formula & system & functional & remark & result \\
\hline
free-standing ZrO$_2$ slab (parent phase: polar orthorhombic Pca21, orientation: (001), cation layers: 6) & polar axis ∥ c, 1×2 cell (53 Å²), F⁻ added on the (+) face and O→F substitution on the (−) face, 3 each per cell & LDA on r2SCAN+rVV10 geometries & not checked against measurements; includes the effect of the field from its faces' net charge; it may have no barrier to the lower form; rough, as the bare film leaves this phase; only metastable & energy change from the bare film (per pair of charges put on the faces, taking up HF and giving off H2O, negative if favorable) -2.541 eV \\
free-standing HfO$_2$ slab (parent phase: polar orthorhombic Pca21, orientation: (011), cation layers: 8) & polar axis ∥ c, surface O-to-Cl exchange (2 Cl per O) at a coverage of 1 exchanged O per 37 Å² on each face & r2SCAN on r2SCAN+rVV10 geometries & not checked against measurements; includes the effect of the field from its faces' net charge; the bare film is only metastable; it may have no barrier to the lower form; only metastable & energy change from the bare film (per O replaced by 2 Cl, taking up HCl and giving off H2O, negative if favorable) -2.336 eV \\